Calculated properties

## MoRh5 (P-62m)
PBEsol results
ρ(300 K): 16 μΩ·cm

## Cd2AlNO2 (Cmc21)
PBEsol results
mean atomic volume: 14 Å³ per atom

## Hg₂Zn₃STe₄ (No. 160)
HISS results
average electron effective mass: 0.10 m_e

## LaHfBiO6 (P312)
SevenNet-l3i5 (machine-learned potential) results
formation enthalpy: -2.5 eV atom⁻¹

## Ag₂CuPS₄ (No. 82)
PBEsol results
average electron effective mass: 0.19 m_e

## SnSi3O8 (P3)
r2SCAN results
highest Γ-point phonon frequency of the simulation cell: 1231 cm^-1

## Na₂HgTe₂ (No. 139)
rMGGAC results
remark: doubtful
harmonic average of the effective mass of holes over crystal directions: 0.859 m_e

## SrCaPt₂Ga₂ (No. 164)
r2SCAN results
mean atomic volume: 22 Å³ per atom

## TiVI₆ (No. 162), at the lattice parameters of ZrVI₆
v2-sregTM results
net magnetic moment μ: 0.4 Bohr magnetons per atom

## CuGaTeS (Cc)
LDA results
isotropic aggregate VS: 2.462 km/s
θD from the mean sound velocity: 293.4 K

## CaPdAl₆ (No. 123)
r²SCAN+rVV10+SOC results
mean atomic volume: 19 Å³ per atom

## HfZrAsN (No. 160)
r²SCAN+SOC results
density of electronic states g(E) within roughly 0.4 eV on either side of the Fermi level: 0.111 states/eV per atom

## CsCd2GaSe4 (I-42m)
r2SCAN results
remark: doubtful: a reported test of magnetic order or of stability may not show what is said of it
average electronic part of the relative permittivity: 6.954

## ScHfN (No. 156)
HSE06 results
remark: without LO-TO splitting
ω_max(Γ): 511 cm^-1

## NbMoCN (No. 160)
r2SCAN results
mean atomic volume: 11 Å³ per atom

## TlInPbBr2I2 (Cm)
PBEsol results
modulus of rigidity (Hill average): 6.39 GPa
Hill Young's modulus EH: 17.01 GPa
highest Γ-point phonon frequency of the simulation cell: 117.0 cm^-1
energy of mixing ΔE_mix (reference states: In₂PbBr₂I₂ and Tl₂PbBr₂I₂, both in space group C2/m): 0.137 meV per atom
νH: 0.332
vL (polycrystal): 2.051 km/s

## SnGe₅Si₂ (No. 156)
PBEsol results
density of electronic states g(E) within roughly 0.2 eV on either side of the Fermi level: 0.089 states/eV per atom

## In₂Al₂AsSb₃ (No. 115), at the lattice parameters of In₂Al₂PSb₃
PET-OMAD-S (machine-learned potential) results
softest optical mode frequency at q = 0 (negative if unstable): 43.60 cm^-1

## Ti₂LiSb₃ (No. 115)
r2SCAN results
volumetric mass density: 6.360 g/cm^3
avg. NN distance rNN: 2.807 Å
lattice parameter along the a axis: 3.867 Å
lattice parameter c: 8.170 Å
⟨dNN⟩ (Li site, 8-fold coordination): 2.837 Å

## Mg₂Y₃In (No. 164)
PET-OMAD-S (machine-learned potential) results
C44: 18.86 GPa
νH: 0.307
vL (polycrystal): 4.011 km/s
isotropic aggregate VS: 2.115 km/s
θD from the mean sound velocity: 237.6 K

## Ba₂Te₂SeS (No. 1), biaxially strained by +1.2% in the (001) plane
evGW0@r²SCAN results
computed band-gap energy: 2.1 eV

## Y4C2SbP (P-6m2)
PET-OMat-S (machine-learned potential) results
B0: 83 GPa

## orthorhombic Ti₃Sn
r²SCAN+rVV10 results
density of electronic states g(E) within roughly 0.2 eV on either side of the Fermi level: 1.031 states/eV per atom

## NbFeCoSi (No. 216)
LDA results
computed band-gap energy: 0.0 eV